Simulation summary

clean Si0.25Ge0.75(001)-2×1, band of the symmetric As-H stretch of AsH2 bonded to Si (one mode per cell) at the reacting site after the step AsH3(g) → AsH2* + H* (at the two atoms of one dimer (bare Si and bare Si)), 2.5 nm² cell by rev-vdW-DF2 (remark: not checked against measurements; the product may have lower forms) → infrared intensity (per cell, field normal to the surface) 0.0 km/mol
Pd2Si [P-62m], Cr on Pd's site, the lowest of the inequivalent sites, rich limits set by the pure elements or spontaneous vacancies, ignoring other compounds by PBEsol on r2SCAN geometries (remark: not checked against measurements) → solution energy (Pd-rich, Cr from bulk Cr) 1.55 eV, solution energy (Si-rich, Cr from bulk Cr) 0.41 eV
the aqueous equilibrium [Ce(H2O)9]⁴⁺ + C6H5O7³⁻ ⇌ [Ce(C6H5O7)(H2O)5]⁺ + 4 H2O, ligand, in any protonation state: citrate by ωB97M-V/C-PCM//B3LYP-D4 with no outer waters (remark: the same calculation in ωB97M-V/SMD missed its lab check) → log10 of the binding constant at 25 °C 68.0
gaseous PbOF, name: fluorooxolead by binary-encounter-Bethe (BEB) theory on G0W0 levels//ωB97X-D3(BJ) (remark: not checked against measurements; too low, as an outer core shell is left out) → electron energy at the peak of the ionization cross section 84 eV
clean Cu(111) + 27.3 H/nm², recoil ejection of H from the surface, outermost H atom with 3 H-Cu bonds to the surface, 2.684 eV recoil along the outward surface normal, 0.66 nm² cell, 0 K, single trajectory by r2SCAN molecular dynamics (remark: may be off, as the trajectory didn't conserve energy well) → greatest force pulling the H back 1.97 eV/Å, rise of the H at the greatest force 0.89 Å, angle of its flight from the normal (as the H comes clear) 36 degrees, kinetic energy of its lateral motion (as the H comes clear) 0.11 eV, kinetic energy of the slab (as the H comes clear) 0.06 eV, largest displacement in the slab (as the H comes clear) 0.64 Å
freestanding (101)-oriented nonpolar Pbcn Hf₀.₅Zr₀.₅O₂ thin film with a thickness of 8 cation layers, 3 H₂O adsorbed on each side of the slab per 41 Å² cell, Hf and Zr on alternating planes, indexed to a 4.9 × 5.7 × 5.2 Å bulk cell by r2SCAN+rVV10 (remark: not checked against measurements) → change from the bulk in the spacing between cation layers 1 and 2 (counted from the surface, mean of both faces) 3.2 %, change from the bulk in the spacing between cation layers 2 and 3 (counted from the surface, mean of both faces) -1.5 %, change from the bulk in the spacing between cation layers 3 and 4 (counted from the surface, mean of both faces) 0.8 %, change from the bulk in the spacing between cation layers 4 and 5 (counted from the surface, mean of both faces) -0.6 %
GaN (P63mc) with Al on 1.39% of the Ga sites (6.1×10²⁰ cm⁻³), periodic array of neutral dopants, at the undoped r2SCAN lattice, no spin-orbit coupling by r2SCAN meta-GGA (remark: the same calculation in HSE06 missed its lab check) → computed change in the band gap on doping (between the host-like band edges) 0.024 eV
hydroxylated α-Al₂O₃(0001) surface bearing 15.3 bridging OH per nm², reaction O-H* + (O)2Ti(OiPr)2* → (O)3Ti(OiPr)* + iPrOH (later ligand exchange; following O-H* + Ti(OiPr)4 → O-Ti(OiPr)3* + iPrOH and then O-H* + O-Ti(OiPr)3* → (O)2Ti(OiPr)2* + iPrOH; the grafted Ti is bonded to two O and one OH of the surface), 1.37 nm² supercell by r2SCAN+rVV10 (remark: not checked against measurements) → reaction energy (to the separated products) 0.75 eV, reaction energy (to the adsorbed products, before desorption) 0.21 eV, desorption energy of the gaseous product 0.54 eV
the reaction NH* → H* + N* on Al/Co-terminated CoAl(110) precovered with 6.6 AlCl per nm², 0.91 nm² cell by RPBE//rev-vdW-DF2 (remark: the barrier may be too high, as the path starts above the reactants' lowest state; the layer rearranges into a higher form than its reference, and a lower one may exist) → activation barrier from the adsorbed reactant 1.72 eV, reverse activation barrier from the separately adsorbed products 1.52 eV, energy of the transition state less that on the clean surface, both relative to the gas 0.68 eV
hafnium carbide [Fm3̄m], vacancy-mediated migration of Cr, substituting for Hf, as a complex with a vacant Hf site by r2SCAN meta-GGA → Bader charge of Cr (in the lowest state) 1.33 e, magnetic moment of Cr (in the lowest state) 2.21 μB, relaxation volume (in the lowest state) -3.8 Å³, shortest Cr-C distance (in the lowest state) 2.08 Å
surface reaction H₂O* → OH* + H* over Mo(110) in the presence of 2.3 adsorbed acac groups per nm², 1.75 nm² cell, acac: acetylacetonate by harmonic transition-state theory on optB88-vdW//rev-vdW-DF2 (remark: the same calculation in rev-vdW-DF2 missed its lab check on clean surfaces' barriers; the layer rearranges into a lower form than its reference; the layer has a lower arrangement that the search missed; the barrier may be too high, as the path starts above the reactants' lowest state) → log10 of the backward rate constant in s⁻¹ (300 °C, per site at unit coverages) -2.0
an extra Ir atom in amorphous Zr2Al2O7, charge 0, mean over cells' lowest sites by r2SCAN meta-GGA (remark: a learned potential made the glass) → Bader charge of Ir -0.04 e, net spin moment 1 μB
binding of the NO₃⁻ anion to [Au(NO₃)(H₂O)₃]²⁺ yielding [Au(NO₃)₂(H₂O)₂]⁺ + H₂O in water, ligand, in any protonation state: nitrate by ωB97M-V/SMD//B3LYP-D4 with no outer waters (remark: this method missed its lab check; the method's mean absolute error on like measurements is 9.3 log units) → log10 of the binding constant at 25 °C 9.1, standard Gibbs energy of reaction at 25 °C -52.1 kJ/mol
(110) MgF₂, reaction Mg* + F* + Htfac(g) → Mg(tfac)* + HF(g) (tfac = trifluoroacetylacetonate) at a top Mg atom (originally bonded to 5 F), 1.58 nm² surface cell by HSE06-D3(BJ)//r2SCAN+rVV10 (remark: not checked against measurements) → reaction energy of the ligand's uptake -0.55 eV
Sb on W's site in amorphous W2C, mean over sites by RPBE on r2SCAN geometries (remark: not checked against measurements; a learned potential made the glass; only 1 site gave a value; sites were chosen for an easy hop of the host's atom) → barrier to hop into a neighbouring W vacancy 0.78 eV, activation energy of the vacancy hop relative to W's own (barrier difference less binding) 0.34 eV
amorphous In-Ga-Zn oxide (In:Ga:Zn = 10:1:1), In atom (bonded to 5 O at 2.03 to 2.22 Å), defect-free, quenched sample 5 by r2SCAN with semicore states (remark: such values missed their lab check, which had only other elements; a learned potential made the glass) → quadrupole coupling C_Q of ¹¹⁵In 217 MHz
zinc-blende ZnS [F-43m], interstitial Ti, with the pure elements as reservoirs by HSE06 hybrid DFT (remark: a lower state may be missing; a hybrid suits this metal reservoir poorly; not checked against measurements) → formation energy with Fermi level in mid gap 1.28 eV, most stable charge with Fermi level in mid gap 2 e, formation energy with Fermi level at valence band top (charge +4) -2.65 eV, formation energy with Fermi level at valence band top (charge +3) -2.59 eV, formation energy with Fermi level at valence band top (charge +2) -2.10 eV, formation energy with Fermi level at valence band top (charge +1) -0.13 eV
Si-Si bond cleavage in SiF₃-SiH(SiH₃)₂ (a cluster model of silicon) by OH⁻ in aqueous solution, associative pathway, 3 additional explicit waters, etchant concentration 1 mol/L by PBE0-D3(BJ)/SMD//B3LYP-D4 (remark: this method missed its lab check; the change with temperature is unreliable) → log10 of the Eyring rate per bond in s⁻¹ (80 °C, 1 mol/L of etchant) 5.2
diamond (carbon), substitutional B dopant next to a substitutional Sn dopant, lowest-energy configuration for each charge state by DD-r2SCAN → relaxation volume (charge 0) 17.5 Å³, slope of the formation energy with tensile biaxial strain in the (001) plane (charge 0) -914 meV/%, slope of the formation energy with tensile strain under uniaxial stress along [110] (charge 0, minimum over orientations) -498 meV/%, slope of the formation energy with tensile strain under uniaxial stress along [110] (charge 0, maximum over orientations) -407 meV/%
wurtzite gallium nitride [P6₃mc], substitutional Mn on the Ga site next to a vacancy on the Ga sublattice, charge +2, spin 5/2, about Cs symmetry, nucleus: Ga with 4 N at 1.92 to 2.00 Å, 3.17 Å from the atom with the most spin, mean of 2 alike by HSE06 hybrid DFT (remark: a state with opposed spins is lower; the ground state is unsure; the isotropic part lacks core polarization) → principal ⁶⁹Ga hyperfine value (smallest in size) 13.4 MHz, principal ⁶⁹Ga hyperfine value (middle in size) 13.7 MHz, principal ⁶⁹Ga hyperfine value (largest in size) 15.8 MHz
calcium oxide [Fm3̄m], under [110] uniaxial tensile stress by r2SCAN meta-GGA (remark: past the first instability in r2SCAN) → strain energy (at 17.5% tensile strain) 188.6 meV/atom, strain energy (at 20% tensile strain) 234.6 meV/atom, strain energy (at 22.5% tensile strain) 282.7 meV/atom, strain energy (at 25% tensile strain) 332.2 meV/atom, strain energy (at 27.5% tensile strain) 382.5 meV/atom, strain energy (at 30% tensile strain) 433.1 meV/atom
bulk GaAs (F-43m) in which 3.12% of the arsenic sites are occupied by chlorine (impurity density 6.9×10²⁰ cm⁻³), ordered neutral dopants, lattice constants fixed at pristine r2SCAN values, dopant site symmetry mm2, SOC neglected by LAK on r2SCAN geometries (remark: not checked against measurements) → shift on doping of the lowest level into which the valence band edge splits -0.111 eV, spectral weight of the lowest level into which the valence band edge splits 59 %, shift on doping of the second-lowest level into which the valence band edge splits 0.074 eV, spectral weight of the second-lowest level into which the valence band edge splits 29 %
Cl at the Σ17 (530)[001] symmetric tilt grain boundary in bcc W, substituting for W 0.6 Å from the boundary plane, one solute atom per 0.88 nm² by r2SCAN meta-GGA (remark: this method missed its lab check) → segregation energy from a substitutional site in bulk W (negative if bound) -2.80 eV
clean AlN(101̄0) surface, reaction B(C2H5)3(g) → B(C2H5)2* + C2H5* (dissociative adsorption; B(C2H5)2 goes to the N atom and C2H5 to the Al atom) at two bonded surface atoms (bare Al and bare N), 1.23 nm² supercell by RPBE//r2SCAN+rVV10 (remark: not checked against measurements) → adsorption energy before reaction (negative if bound) -0.15 eV, reaction energy (from the separated reactants to the product) -0.59 eV
m-HfO₂(1̄11)-supported Re_4 cluster (bare support), energetically preferred 3D or upright adsorption geometry by r2SCAN+rVV10 → shortest Re-Re distance within the cluster 2.26 Å, shortest distance to a surface O atom 2.00 Å, net Bader charge on the cluster 0.40 e, net Hirshfeld spin moment on the cluster 0.0 μB, adhesion energy against the free cluster frozen in this shape (positive if bound) 6.77 eV
In-Ga-Zn oxide (amorphous, 2:1:1 metal atomic ratio), O atom (bonded to 1 Ga and 3 Zn; 2.64 Å from the defect) at an O vacancy with one H 2.1 Å away (charge -1; as H on metal; the missing O was bonded to 2 Ga and 1 Zn; the metals nearest to the vacant site are Ga at 1.6 Å, Zn at 1.9 Å, Ga at 1.9 Å, Ga at 2.7 Å and Zn at 3.4 Å) by r2SCAN meta-GGA (remark: not checked against measurements; a learned potential made the glass; it may ionize in a larger cell; metals trap two of the electrons, and in HSE06 such forms are almost never as stable as charge +1; without the cell's charged background, about 0.2 eV higher per unit of positive charge; with the core hole its sign may differ) → initial-state O 1s binding-energy shift (relative to its element's mean in the defect-free film) 0.26 eV, initial-state O 1s binding-energy shift (relative to the same atom without the defect) -0.27 eV
reaction Mo(cyclo[CCHCHCHCH])(Cp)* → Mo(Cp)* + cyclo[CCHCHCHCH]* on Si-terminated hexagonal MoSi2(10-11) by RPBE//rev-vdW-DF2 (remark: the saddle has no imaginary mode on a rigid slab) → activation barrier from the adsorbed reactant 0.27 eV
diamond-cubic Ge [Fd-3m], P on Ge's site next to a vacancy of Ge, at the measured lattice, charge 0, spin 1/2, about Cs symmetry, nucleus: Ge with 4 Ge at 2.44 to 2.49 Å, 5.86 Å from the atom with the most spin, mean of 2 alike by HSE06 hybrid DFT (remark: probably depends on the cell's size; sensitive to the k-mesh; rough, as it's sensitive to the k-mesh; the isotropic part lacks core polarization) → principal ⁷³Ge hyperfine value (smallest in size) -7.86 MHz, principal ⁷³Ge hyperfine value (middle in size) -8.10 MHz, principal ⁷³Ge hyperfine value (largest in size) -14.7 MHz
cassiterite (tin dioxide), substitutional vanadium on the Sn site, charge 0, spin 1/2, about D2h symmetry, nucleus: Sn with 6 O at 2.06 to 2.08 Å, 3.7 Å from the atom with the most spin, mean of 4 alike by PBEsol on HSE06 geometries (remark: the isotropic part lacks core polarization) → isotropic ¹¹⁹Sn hyperfine coupling a -6.99 MHz, axial ¹¹⁹Sn hyperfine coupling b (A∥ = a + 2b) -3.21 MHz
indium gallium zinc oxide [R3m], substitutional As on the In site, ordered host, 1×10²⁰ defects per cm³ in charge state 0 by HSE06 (partly with r2SCAN force constants) + T-matrix and Boltzmann transport (remark: the same calculation in r2SCAN missed its lab check; the real, disordered material conducts heat much less well) → mean phonon-defect scattering rate from the force-constant change alone (1.5 THz) 1.5 ns⁻¹
fluorinated anatase TiO₂ (101) slab with 10.3 F atoms per square nanometre, reaction Ti* + 4 F* + 3 HCOOH(g) → Ti vacancy + TiF(HCOO)3(g) + 3 HF(g) at a top Ti atom (originally bonded to 4 O and 2 F), 1.16 nm² surface cell by rev-vdW-DF2//r2SCAN+rVV10 (remark: r2SCAN+rVV10 missed its lab check on which materials etch) → overall reaction energy per atom removed 4.08 eV
interstitial oxygen close to the interface of SiO₂ with the (11̄00) face of 4H-SiC, 0.0 Å into the 4H-SiC from interface 2, bonded to 2 Si at charge +1, bonded to 2 Si at charge -2 by HISS (remark: one site in one model; one charge is only metastable; the defect moves or rebonds away from this site; the same calculation in HSE06 missed its lab check) → transition level above valence band of 4H-SiC (+1/0) -0.02 eV